Ag5BrI4 (I4/mmm), +2% biaxial strain in the (110) plane, other dimensions held
functional: r2SCAN+D4
ΔE vs. the undeformed cell: 5.960 meV/atom
average in-plane normal stress (+ tensile, − compressive): 1.625 GPa

tetragonal SnCd4Se5 (I-4), +1% biaxial strain in the (001) plane
functional: DFT-r2SCAN
ΔE vs. the undeformed cell: 0.591 meV/atom
average in-plane normal stress (+ tensile, − compressive): 0.304 GPa

rhombohedral BaTiO3 (R3m), +1.6% biaxial strain in the (11-20) plane, other dimensions held
functional: rigid-ion Morse (force field)
remark: doubtful
ΔE vs. the undeformed cell: 7.774 meV/atom
average in-plane normal stress (+ tensile, − compressive): 5.853 GPa

monoclinic NaAlSe2 (C2/c), -0.8% biaxial strain in the (001) plane
functional: DFT-PBEsol
ΔE vs. the undeformed cell: 0.506 meV/atom
average in-plane normal stress (+ tensile, − compressive): -0.294 GPa

rutile tin dioxide (P4_2/mnm), -0.75% biaxial strain in the (100) plane
functional: DFT-PBEsol
ΔE vs. the undeformed cell: 1.202 meV/atom
average in-plane normal stress (+ tensile, − compressive): -1.926 GPa

rhombohedral Ba2BiSbO6, +2% biaxial strain in the (0001) plane
functional: DFT-r2SCAN
ΔE vs. the undeformed cell: 8.762 meV/atom
average in-plane normal stress (+ tensile, − compressive): 4.405 GPa

triclinic In5SnSb3Te (P1), -3.6% uniaxial strain along [010], other dimensions held
functional: DFT-PBEsol
ΔE vs. the undeformed cell: 9.668 meV/atom
uniaxial stress σ (positive in tension): -2.541 GPa

triclinic Cd4Hg2S4TeSe (P1), +4.5% biaxial strain in the (001) plane, other dimensions held
functional: MACE-MPA-0 (machine-learned potential)
ΔE vs. the undeformed cell: 31.72 meV/atom
average in-plane normal stress (+ tensile, − compressive): 3.569 GPa